Simulation summary

crystal & space group & case & method & remark & relative energy ΔE with respect to the most favorable terrace site [eV] \\
\hline
cubic TiN & Fm-3m, no. 225 & adsorbed atomic O on the (100) surface, unreconstructed, with the step along [010], on the vicinal (501) surface with terraces 10.5 Å wide, one O per 8.4 Å of step, with O at the step, bonded to 1 Ti of the step's foot and 1 Ti of the step's edge & RPBE on rescaled PBEsol geometries & not checked against measurements; a single point with large forces left, so relaxing it would change the energy & -1.17 \\